| crystal | space group | system | method | result |
|---|---|---|---|---|
| triclinic Ge₃Si₁₁C₂ | P1, triclinic | - | r²SCAN | unit-cell parameter a 3.655 Å; cell length b 6.386 Å; c 12.71 Å |
| vacancy-ordered double perovskite rubidium hexabromopalladate (110) | - | 10.9 Å slab | HISS | calculated band gap 2.1 eV |